## InMe3 adsorbed on bare α-MoO3(010), coverage 0.77 per nm², reacted: split into InC2H6 (on O) and CH3 (on O), 1 In-C bond opened
r2SCAN+rVV10 results
remark: not checked against measurements; electrons probably enter the slab's conduction band, so it's sensitive to the cell and method; other products may be lower
reactive adsorption energy from the gas (negative if exothermic): -1.93 eV

## H2S adsorbed on bare Re(0001), coverage 0.95 per nm², reacted: split into S (on Re) and 2 × H (on Re), 2 S-H bonds opened
vdW-DF2 results
remark: the same calculation in r2SCAN+rVV10 missed its lab check; other products may be lower
reactive adsorption energy from the gas (negative if exothermic): -2.96 eV

## MeSH adsorbed on bare RuO2(110), coverage 0.85 per nm², reacted: split into CH3S (on Ru) and H (on O), 1 S-H bond opened
r2SCAN+rVV10 results
remark: this method missed its lab check; the slab's magnetism is unchecked; the slab's magnetism is probably much exaggerated; other products may be lower
reactive adsorption energy from the gas (negative if exothermic): -2.34 eV

## HCOOH on an unpassivated Si(100) wafer surface, p(2×2) with buckled dimers, coverage 0.85 per nm², reacted: split into CHO2 (on Si) and H (on Si), 1 O-H bond opened
RPBE-D3//r2SCAN+rVV10 results
remark: the same calculation in r2SCAN+rVV10 missed its lab check; other products may be lower
reactive adsorption energy from the gas (negative if exothermic): -2.17 eV

## RuCp2 adsorbate on the bare Rh(111) surface, coverage 1.01 per nm², reacted: split into RuC10H8 (on Rh) and 2 × H (on Rh), 2 C-H bonds opened
rev-vdW-DF2 results
remark: the same calculation in r2SCAN+rVV10 missed its lab check; other products may be lower
reactive adsorption energy from the gas (negative if exothermic): -2.14 eV

## BuPO3H2 adsorbed on amorphous HfO2 with 6.7 OH per nm², coverage 0.42 per nm², reacted: split into C4H10PO3 (on Hf) and H (on O), 1 O-H bond opened
rev-vdW-DF2//r2SCAN+rVV10 results
remark: not checked against measurements; one small patch, and a learned potential made the glass; other products may be lower
reactive adsorption energy from the gas (negative if exothermic): -2.37 eV

## acetic acid adsorbed on bare TiN(111), ending in Ti, coverage 1.08 per nm², reacted: split into C2H3O2 (on Ti) and H (on Ti), 1 O-H bond opened
r2SCAN+rVV10 results
remark: this method missed its lab check; the slab's magnetism is unchecked; the slab's magnetism is probably much exaggerated; other products may be lower
reactive adsorption energy from the gas (negative if exothermic): -5.34 eV

## benzotriazole adsorbed on hydroxylated monoclinic ZrO2(-111), with 4.5 bridging OH per nm², coverage 0.75 per nm², reacted: split into C6H4N3 (on Zr) and H (on O), 1 N-H bond opened
RPBE-D3//r2SCAN+rVV10 results
remark: not checked against measurements; other products may be lower
reactive adsorption energy from the gas (negative if exothermic): -1.79 eV

## MoF6 on H-terminated Si0.5Ge0.5(100)-(2×1), with one H per dimer atom, coverage 0.82 per nm², reacted: split into MoF4 (on Si) and 2 × F (on Si), 2 Mo-F bonds opened
RPBE-D3//r2SCAN+rVV10 results
remark: not checked against measurements; one random arrangement of the alloy; other products may be lower
reactive adsorption energy from the gas (negative if exothermic): -1.16 eV

## TiCl4 on clean anatase TiO2(001), coverage 0.78 per nm², reacted: split into TiCl2 (on O) and 2 × Cl (on Ti), 2 Ti-Cl bonds opened
ωB97M-V//r2SCAN+rVV10 results
remark: not checked against measurements; the real surface's reconstruction is left out; other products may be lower
reactive adsorption energy from the gas (negative if exothermic): -3.99 eV

## B2H6 adsorbed on the bare (110) facet of W, coverage 0.88 per nm², reacted: split into BH3 (on W), BH2 (on W) and H (on W), 3 B-H bonds opened
rev-vdW-DF2 results
remark: the same calculation in r2SCAN+rVV10 missed its lab check; other products may be lower
reactive adsorption energy from the gas (negative if exothermic): -3.54 eV

## atomic O adsorbed on α-quartz SiO2(10-10) with 7.6 vicinal silanols per nm², coverage 0.76 per nm², reacted: O2H (with OH from the surface, on Si)
r2SCAN+rVV10 results
remark: this method missed its lab check; other products may be lower
reactive adsorption energy from the gas (negative if exothermic): -1.58 eV

## 1,3-dimethylimidazol-2-ylidene adsorbed on bare Cu2O(111), coverage 0.81 per nm², reacted: C5H8N2O (with O from the surface, unbound)
HSE06-D3//r2SCAN+rVV10 results
remark: other products may be lower
reactive adsorption energy from the gas (negative if exothermic): -2.80 eV

## hydroxylated β-Ga2O3(010) (5.8 terminal + 5.8 bridging OH per nm²) with adsorbed SiCl4, coverage 0.73 per nm², reacted: split into SiCl3 (on O) and Cl (on Ga), 1 Si-Cl bond opened
ωB97M-V//r2SCAN+rVV10 results
remark: not checked against measurements; other products may be lower
reactive adsorption energy from the gas (negative if exothermic): -2.02 eV

## MoCl5 adsorbed on the bare (110) facet of Mo, coverage 0.89 per nm², reacted: split into MoCl (on Mo) and 4 × Cl (on Mo), 4 Mo-Cl bonds opened
vdW-DF2 results
remark: the same calculation in r2SCAN+rVV10 missed its lab check; other products may be lower
reactive adsorption energy from the gas (negative if exothermic): -6.63 eV

## SiH3 adsorbed on the bare (0001) facet of Ru, coverage 0.99 per nm², reacted: split into SiH (on Ru) and 2 × H (on Ru), 2 Si-H bonds opened
rev-vdW-DF2 results
remark: the same calculation in r2SCAN+rVV10 missed its lab check; other products may be lower
reactive adsorption energy from the gas (negative if exothermic): -4.46 eV